Simulation summary

formula & case & method & remark & switching barrier [meV per 5-atom cell] \\
\hline
α-In2Se3 monolayer & -1% in-plane biaxial strain, coherent polarization reversal, lattice parameters held fixed & r2SCAN+rVV10 & not checked against measurements & 28.04 \\
an α-In2Se3-type monolayer of Ga2S3 & at +1% biaxial strain, uniform polarization reversal at fixed lattice & r2SCAN & not checked against measurements & 54.07 \\